Computed values

Sc2Co3Pd (space group P6_3/mmc)
functional: r²SCAN
average interband ε₂ between 800 and 2500 nm: 48

Pd12InBi3 (space group P4/mmm)
functional: r²SCAN
average interband ε₂ between 800 and 2500 nm: 37

NiPt3 (space group Pmm2)
functional: r²SCAN
average interband ε₂ between 800 and 2500 nm: 62

Rh4Zn3Sn (space group P4/mmm)
functional: r²SCAN
average interband ε₂ between 800 and 2500 nm: 17

TiCuGa (space group Cmcm)
functional: r²SCAN
average interband ε₂ between 800 and 2500 nm: 30

Y3PdGa5 (space group P-62m)
functional: r²SCAN
average interband ε₂ between 800 and 2500 nm: 24

La3Ni2Ru2P4 (space group P-3m1)
functional: r²SCAN
average interband ε₂ between 800 and 2500 nm: 22

BaMgAl2Si (space group Imm2)
functional: r²SCAN
average interband ε₂ between 800 and 2500 nm: 24